First-principles data

## α-cristobalite SiO₂(101) surface with 4.9 single silanol groups per nm², band of the symmetric C-H stretch of CH3 bonded to Si (3 modes per cell) at the reacting site before the step O-SiMe3* + ZnEt2 → O-ZnEt* + SiMe3Et (earlier: SiMe3(NMe2) binds at O-H and loses NMe2 as HNMe2), cell area 1.6 nm²
rev-vdW-DF2 results
remark: such values missed their lab check in r2SCAN+rVV10
harmonic freq. (intensity-weighted avg.): 2931 cm^-1